Simulation summary

Calculations on La on Zr's site in monoclinic ZrO2 in P21/c (charge 0, spin 1/2, about C1 symmetry, nucleus: Zr with 7 O at 2.01 to 2.34 Å, 2.12 Å from the atom with the most spin) with DD-PBE0 on HSE06 geometries (remark: a lower, rearranged state exists; the isotropic part lacks core polarization) yield a ⁹¹Zr anisotropic hyperfine coupling constant b (A∥ = a + 2b) of -1.12 MHz.